Simulation summary

rev-vdW-DF2 gives Al(CH3)2Cl adsorbed on Al/Rh-terminated RhAl(110) (remark: this method missed its lab check) an adsorption energy (negative if bound) of -1.62 eV and a formation energy (against Al(s), CH4(g), HCl(g) and H2(g)) of -1.48 eV. r2SCAN+rVV10//rev-vdW-DF2 gives Ru(EtCp)(dmpd) adsorbed on Ru(0001) precovered with 0.6 (EtCp) per nm² (1.59 nm² cell, dmpd: 2,4-dimethylpentadienyl) (remark: the same calculation in rev-vdW-DF2 missed its lab check on clean surfaces) an adsorption energy (negative if bound) of -1.57 eV and a change in adsorption energy from the clean surface (positive if weaker) of 0.36 eV. optB88-vdW//rev-vdW-DF2 predicts that CH3CHCH2 adsorbed on Si-terminated PtSi(011) (axes b < a < c) (remark: the same calculation in rev-vdW-DF2 missed its lab check) has an adsorption energy (negative if bound) of -1.71 eV and a formation energy (against CH4(g) and H2(g)) of 1.09 eV. HSE06-D3//r2SCAN+rVV10 predicts that EtI adsorbed on Si(100)-(2×1), with one OH and one H on each dimer, and every OH on the same side of the row (coverage 0.85 per nm², intact) (remark: not checked against measurements) has an adsorption energy (negative if bound) of -0.53 eV. HSE06-D3//r2SCAN+rVV10 predicts that acetic acid adsorbed on fluorinated wurtzite ZnO(10-10), with 11.9 F per nm² (associative (non-dissociative) adsorption at 0.75 nm⁻²) (remark: not checked against measurements; the surface is metastable, as it has a lower form) has an adsorption energy (negative if bound) of -1.16 eV. RPBE-D3//r2SCAN+rVV10 predicts that tBuSH adsorbed on α-cristobalite SiO2(101) with 4.9 single silanols per nm² (associative (non-dissociative) adsorption at 0.61 nm⁻²) (remark: the same calculation in r2SCAN+rVV10 missed its lab check) has an adsorption energy (negative if bound) of -0.56 eV. RPBE-D3//r2SCAN+rVV10 predicts that TiCl4 adsorbed on GaN(0001), with H on three in four of the top Ga atoms (associative (non-dissociative) adsorption at 0.95 nm⁻²) (remark: not checked against measurements; the slab has an unscreened polarization field; a bond of the surface opens) has an adsorption energy (negative if bound) of -1.70 eV. r2SCAN+rVV10//rev-vdW-DF2 gives atomic F adsorbed on Si-terminated C54-TiSi2(111) (remark: the same calculation in rev-vdW-DF2 missed its lab check) an adsorption energy (negative if bound) of -4.85 eV and a formation energy (against HF(g) and H2(g)) of -1.17 eV. ωB97M-V//r2SCAN+rVV10 gives Mo(CO)6 adsorbed on hydroxylated monoclinic HfO2(-111), with 2.3 terminal OH and 2.3 bridging OH per nm² (coverage 0.76 per nm², intact) (remark: not checked against measurements; a bond of the surface opens) an adsorption energy (negative if bound) of -0.97 eV. HSE06-D3//r2SCAN+rVV10 predicts that adsorbed RuO4 on 4H-SiC(0001):H with every surface Si site bearing one H (associative (non-dissociative) adsorption at 1.02 nm⁻²) (remark: not checked against measurements; at best metastable, as a reacted form is lower in r2SCAN+rVV10) has an adsorption energy (negative if bound) of -0.40 eV. HSE06-D3//r2SCAN+rVV10 predicts that InMe3 adsorbed on a free monolayer of WS2 (associative (non-dissociative) adsorption at 0.72 nm⁻²) (remark: not checked against measurements) has an adsorption energy (negative if bound) of -0.85 eV. RPBE-D3//r2SCAN+rVV10 predicts that N2O adsorption on clean P4_2/mnm SnO2(110) (associative (non-dissociative) adsorption at 0.78 nm⁻²) (remark: depends on the slab's thickness) has an adsorption energy (negative if bound) of -0.37 eV. rev-vdW-DF2 gives SiCl4 on the mixed nickel/silicon-terminated NiSi (111) surface (remark: this method missed its lab check) an adsorption energy (negative if bound) of -0.41 eV and a formation energy (against HCl(g), SiH4(g) and H2(g)) of -3.56 eV. r2SCAN+rVV10 gives NH2(ads) on bare β-phase Mo2N(001) (associative (non-dissociative) adsorption at 0.69 nm⁻²) (remark: this method missed its lab check; the surface is metastable, as it has a lower form) an adsorption energy (negative if bound) of -3.49 eV. RPBE-D3//r2SCAN+rVV10 predicts that TiCl4 adsorbed on bare α-MoO3(010) (coverage 0.77 per nm², intact) (remark: not checked against measurements) has an adsorption energy (negative if bound) of -0.34 eV. rev-vdW-DF2 gives MeNH2 adsorbed on bare Rh(111) (coverage 1.01 per nm², intact) (remark: the same calculation in r2SCAN+rVV10 missed its lab check) an adsorption energy (negative if bound) of -1.34 eV.